monoclinic Hf3Nb3C2N4 in C2/m, C2/m order with 33% unlike pairs by revTPSS (remark: doubtful: it includes the strain energy of another functional's geometry) => energy of formation -1.3 eV per atom
MoWSe4, sheet by rev-vdW-DF2 => energy of formation -0.5 eV per atom
tetragonal PbCaZr2O6 in P4/mmm by DFT (PBEsol) => energy of formation -2.9 eV per atom
V6Ir7Ga8Al8 in I4mm by DFT (PBE) => energy of formation -0.5 eV per atom
TiNiSi4 in R-3m by SCAN (remark: doubtful: it includes the strain energy of another functional's geometry) => energy of formation -0.3 eV per atom
BiSb3SeTe5 in Cm by PBE+D3 (remark: doubtful: it includes the strain energy of another functional's geometry) => energy of formation -0.1 eV per atom
ScInAl2N4 in P2/m by PET-OMAD-S (machine-learned potential) => energy of formation -1.1 eV per atom
BaSrZrTiO6 in P42/m by MACE-MPA-0 (machine-learned potential) => energy of formation -3.3 eV per atom
TlGaPAs in Pmm2 by DFT (r2SCAN) => energy of formation -0.2 eV per atom
orthorhombic Sr2AuC in Cmcm by DFT (r2SCAN) => energy of formation 0.1 eV per atom
hexagonal InGaO3 in P63/mmc by DFT (LDA) => energy of formation -2.0 eV per atom
trigonal GaBP2 in P3m1 by DFT (PBEsol) => energy of formation -0.1 eV per atom